Calculated properties

Calculations on O⁻ production by DEA to gas-phase SO<sub>2</sub> with SO as the neutral fragment with B2GP-PLYP-D3(BJ)//ωB97X-D3(BJ) (remark: not checked against measurements) yield a thermochemical reaction threshold ΔE(0 K) of 4.00 eV.
With r2SCAN ΔSCF on r2SCAN+rVV10 geometries, we obtain for an In atom (bonded to 3 O of the surface) of the adsorbed product of the step O-H* + (O)2InMe* → (O)3In* + CH4 (earlier: InMe3 binds at O-H and loses Me as CH4, then the grafted group loses Me as CH4 to another O-H) on amorphous SiO2 with 4.1 OH per nm² (coverage 0.69 per nm²) (remark: not checked against measurements; one small patch, and a learned potential made the glass; the surface is metastable, as it has a lower form; the product may have lower forms) a BE(In 3d5/2) − BE(In 3d5/2, In bonded to 3 C in gaseous InMe3) of 1.80 eV, an initial-state part of the In 3d5/2 shift (relative to In bonded to 3 C in gaseous InMe3) of 2.21 eV and a final-state (screening) part of the In 3d5/2 shift (relative to In bonded to 3 C in gaseous InMe3) of -0.41 eV.
With r2SCAN ΔSCF, we obtain for a nearest-neighbor O<sub>C</sub>–H<sub>i</sub> pair in 4H-SiC (4H polytype, charge +1, on the C site with 4 Si at 1.88 to 1.90 Å, atom: C with 4 Si at 1.88 to 1.93 Å, 3.1 Å from the defect) (remark: such values missed their lab check) a C 1s binding energy shift with respect to the corresponding site in the pristine bulk of 0.69 eV, a C 1s XPS chemical shift vs. the mean of all carbon sites in the defect-free crystal of 0.66 eV, an initial-state C 1s binding-energy shift with respect to the corresponding site in the pristine crystal of 0.76 eV and a ΔE<sub>B</sub>(C 1s) due to final-state effects (vs. the same site in the pristine host) of -0.07 eV.
With optB88-vdW//rev-vdW-DF2, we obtain for loss of one H atom from adsorbed Ta(CH<sub>3</sub>) to the surface, forming Ta(CH<sub>2</sub>)* and H*, on Si-terminated TaSi<sub>2</sub>(10-12) (remark: the same calculation in rev-vdW-DF2 missed its lab check; the barrier may be too low, as DFT didn't follow the whole path) a forward activation barrier from the adsorbed reactant of 1.05 eV.
Calculations on the ligand transfer Cl* + Si(CH3)3(NMe2) → NMe2* + SiCl(CH3)3, which hands NMe2 to a top Ni atom (originally bonded to 5 Cl) on NiCl<sub>2</sub>(10-14) facet (A = 1.44 nm² per surface cell) with r2SCAN+rVV10 (remark: this method missed its lab check on barriers; includes a rearrangement after desorption; its electronic state is in doubt) yield an overall barrier height with desorption, max(E<sub>j</sub> − E<sub>i</sub>) for state j after state i of 2.00 eV.
Calculations on Cl on As's site in zinc-blende GaAs in F-43m (neutral, Cl relaxed off the site, 1e20 defects/cm³) with HSE06 (partly with r2SCAN force constants) + T-matrix and Boltzmann transport (remark: the same calculation in r2SCAN missed its lab check; rough, as an atom is too loosely held to be harmonic) yield a drop in κ<sub>lat</sub> at T = 300 K of 71 % and an increase in inverse thermal conductivity at 300 K of 53 m K/kW.
Calculations on a C atom (in C7H9Ru; bonded to 3 H and C) of the adsorbed product of the step O-H* + Ru(EtCp)2 → O-Ru(EtCp)* + EtCpH on hydroxylated (0001) surface of α-Al<sub>2</sub>O<sub>3</sub> with a bridging OH density of 15.3 nm⁻² (coverage 0.73 × 10¹⁴ cm⁻²) with PBEsol ΔSCF on r2SCAN+rVV10 geometries (remark: not checked against measurements; the product may have lower forms) yield a core-level C 1s binding-energy shift (relative to C bonded to 3 H and C in gaseous Ru(EtCp)2) of -1.11 eV.
With HSE06 on r2SCAN geometries, we obtain for a Ga atom (neighbours O at 1.83, 1.86, 2.02 and 2.10 Å; nearest metal Ga at 2.97 Å; 3.67 Å from the defect) at an O vacancy (charge +1; the missing O was bonded to 3 Ga; nearest metals Ga at 1.8 Å, Ga at 1.8 Å, Ga at 2.0 Å, Ga at 3.3 Å and Ga at 3.5 Å) in amorphous In-Ga oxide (In:Ga = 1:5) (remark: not checked against measurements; a learned potential made the glass; this method's Ga and In couplings were 30 to 70% too small in two measured radicals; the isotropic part lacks core polarization; this form is never the stable one in HSE06) a ⁶⁹Ga isotropic hyperfine coupling constant of 171 MHz, a smallest-magnitude principal component of the ⁶⁹Ga HFC tensor of 166 MHz, a principal ⁶⁹Ga HFCC (middle in magnitude) of 166 MHz and a principal value of A(⁶⁹Ga) with the largest magnitude of 181 MHz.
Calculations on gaseous HfEt (name: ethylhafnium) with ωB97M-V//ωB97X-D3(BJ) (remark: not checked against measurements; more diffuse functions might bind the anion more; the ion is at best metastable) yield an AEA of -0.04 eV and a negative-ion vertical detachment energy of -0.01 eV.
Calculations on an O atom (bonded to 1 In and 2 Ga; 3.23 Å from the defect) at an O vacancy holding two H (charge 0; as two H on metals; the missing O was bonded to 4 In; nearest metals In at 2.1 Å, In at 2.2 Å, In at 2.6 Å, In at 2.6 Å and In at 3.3 Å) in amorphous multicomponent oxide with In, Ga and Zn cations in a mole ratio of 4:2:3 with HSE06 on r2SCAN geometries (remark: such values missed their lab check; a learned potential made the glass) yield a ¹⁷O quadrupole coupling constant (C_Q) of 4.93 MHz.
Calculations on As<sub>Ga</sub> in ZnInGaO<sub>4</sub> in R3m (ordered structure, neutral defect, directionally averaged) with PBEsol (partly with r2SCAN force constants) + T-matrix and Boltzmann transport (remark: the same calculation in r2SCAN missed its lab check; the real, disordered material conducts heat much less well) yield a lattice heat conductivity for 1 × 10¹⁷ defects per cubic centimetre at 300 K of 23.2 W/mK, a lattice thermal conductivity κ<sub>L</sub> (300 K, 1e18 defects/cm³) of 23.1 W/mK, a phononic thermal conductivity at 300 K with 1 × 10¹⁹ defects per cubic centimetre of 21.9 W/mK, a κ<sub>L</sub> at 300 K with 1 × 10²⁰ defects/cm³ of 17.3 W/mK and a phononic thermal conductivity at 300 K with 1 × 10²¹ defects per cubic centimetre of 9.54 W/mK.
Calculations on the intrinsic SF on (111) in InSb in F-43m (stretched by 3% perpendicular to the plane, with the work term for that constant stress included) with HSE06 on r2SCAN geometries (remark: not checked against measurements; the cell has little or no gap) yield a fault energy per unit area of 25.8 mJ/m².